{"formula": "Mg3Zn8Al", "sg": "R3m", "case": "Sn substituting for Al, 1 in 4", "xc": "GGA-PBEsol", "remark": "doubtful", "mean density of states in a window of roughly ±0.4 eV centred on E_F [states/eV per atom]": 0.276}
{"formula": "cubic Fe7Pt", "sg": "Im-3m", "case": "neutral N interstitial defect (N_{i}), 32-atom cell, Pt-rich", "xc": "GGA-PBEsol", "formation energy E_f [eV]": -0.23}
{"formula": "hexagonal RuCoNi2(11-20)", "sg": "P-6m2", "case": "3.8 Å film", "xc": "r²SCAN", "computed band gap E_g [eV]": 0.00}
{"formula": "monoclinic In5GaAl2As8", "sg": "Pm", "case": "neutral In vacancy (V_{In}) (site 1 of 5), 32-atom cell, from the pure elements", "xc": "GGA-PBEsol", "remark": "doubtful", "formation energy E_f [eV]": 3.12}
{"formula": "TiAl3-type Pd3In", "sg": "I4/mmm", "case": "Cu substitutional on In (Cu_{In}), 1 in 8", "xc": "MACE-MPA-0 (machine-learned potential)", "substitutional energy [eV]": 1.61}
{"formula": "orthorhombic CuAsSe2", "sg": "Pnma", "case": "Mn substitutional on Cu (Mn_{Cu}), 12.5% Mn", "xc": "HSE06+D3(BJ)", "remark": "doubtful: the moment doesn't fit the electron count, so bands are partly filled on this k-mesh", "computed widest gap in the density of states around E_F [eV]": 0.533, "computed highest occupied to lowest unoccupied eigenvalue gap [eV]": 0.000, "net spin magnetization integrated over the cell [Bohr magnetons]": 5.5, "maximum local spin moment [Bohr magnetons]": 4.431}
{"formula": "orthorhombic Mo3GeSi5", "sg": "Imm2", "xc": "GGA-PBEsol", "computed band gap E_g [eV]": 0.00}
{"formula": "rhombohedral SrBiO3", "sg": "R3", "xc": "GGA-PBEsol", "bulk modulus [GPa]": 93}
{"formula": "monoclinic VHf2NbC4(010)", "sg": "C2/m", "case": "6.3 Å film", "xc": "optB88-vdW", "mean density of states in a window of roughly ±0.2 eV centred on E_F [states/eV per atom]": 0.356}
{"formula": "Co7P4", "sg": "P-6m2", "case": "neutral P vacancy (8-fold site), 33-atom cell", "xc": "r²SCAN", "mean density of states in a window of roughly ±0.4 eV centred on E_F [states/eV per atom]": 0.572, "spin polarization P close to the Fermi level [%]": -41.59, "net spin magnetization integrated over the cell [Bohr magnetons]": 12.52, "maximum local spin moment [Bohr magnetons]": 1.912}
{"formula": "tetragonal Co2PdNi2", "sg": "I4/mmm", "xc": "MACE-MPA-0 (machine-learned potential)", "remark": "without LO-TO splitting", "ω_max(Γ) [cm⁻¹]": 240}
{"formula": "Bi2Si3O9", "sg": "P63/m", "case": "Se substituting for Bi, 1 in 4", "xc": "r2SCAN+D4", "net spin magnetization integrated over the cell [Bohr magnetons]": 1, "maximum local spin moment [Bohr magnetons]": 0.306}
{"formula": "monoclinic Ca2Nb2O7(110)", "sg": "C2/m", "case": "16.4 Å film", "xc": "GGA-PBEsol", "computed band gap E_g [eV]": 3.71, "lab value": "bulk Ca2Nb2O7 (phase not stated): band gap = 4.3 eV (powder)"}
{"formula": "monoclinic Cd4SnSe2Te3", "sg": "C2", "xc": "HSE", "mean density of states in a window of roughly ±0.4 eV centred on E_F [states/eV per atom]": 0.110}
{"formula": "cubic V6MoFe", "sg": "Pm-3", "case": "neutral Mo vacancy (Vac_{Mo}), 32-atom cell, from the pure elements", "xc": "PET-OMat-S (machine-learned potential)", "formation energy E_f [eV]": 2.14}
{"formula": "tetragonal TiPd9Al2", "sg": "P4/mmm", "case": "Ag substitutional on Pd (Ag_{Pd}) (site 3 of 4), 1 in 36", "xc": "GGA-PBEsol", "substitutional energy [eV]": 0.35}
{"formula": "monoclinic ZrSn4S2Se8", "sg": "Cm", "case": "isolated sheet, 1 layer", "xc": "r2SCAN+D3(BJ)", "energy of cleavage [J m⁻²]": 0.30}
{"formula": "rhombohedral InGaP2", "sg": "R3m", "case": "neutral In on the Ga site (In_{Ga}) (site 2 of 4), 48-atom cell", "xc": "HSE", "computed widest gap in the density of states around E_F [eV]": 1.580, "computed highest occupied to lowest unoccupied eigenvalue gap [eV]": 1.580, "lab value": "InGaP2 (phase not stated): band gap = 1.83 eV (p-type layer in tandem cell)"}
{"formula": "orthorhombic MnAl5Cd", "sg": "Ama2", "xc": "r²SCAN", "mass density [g/cm³]": 4.500, "nearest-neighbor distance averaged over all atoms [angstrom]": 2.514, "a [angstrom]": 8.611, "b-axis lattice constant [angstrom]": 6.692, "length of lattice vector c [angstrom]": 7.743, "mean bond length at the Al site for 11-fold coordination [angstrom]": 2.816}
{"formula": "Pb4CdS5", "sg": "Immm", "case": "(100) surface, 8.2 Å film", "xc": "r²SCAN", "remark": "doubtful: the cells may differ in a second way, such as a distortion that only some of them made, so their differences needn't come from the stated change", "computed E_g (direct) [eV]": 1.674}
{"formula": "tetragonal ScCr2Ga4", "sg": "I4/mmm", "xc": "HSE", "computed band gap E_g [eV]": 0.00}
{"formula": "monoclinic Au7Ag2In2", "sg": "C2/m", "xc": "TASK", "mean density of states in a window of roughly ±0.4 eV centred on E_F [states/eV per atom]": 0.275}
{"formula": "hexagonal V4AuSiC2(11-20)", "sg": "P-6m2", "case": "5.8 Å film", "xc": "r2SCAN+SOC", "mean density of states in a window of roughly ±0.2 eV centred on E_F [states/eV per atom]": 0.816}
{"formula": "trigonal In7GaTe3Se5", "sg": "P3m1", "case": "neutral Se vacancy (V_{Se}) (site 1 of 5), 48-atom cell, from the pure elements", "xc": "r2SCAN+D3(BJ)", "formation energy E_f [eV]": 2.86}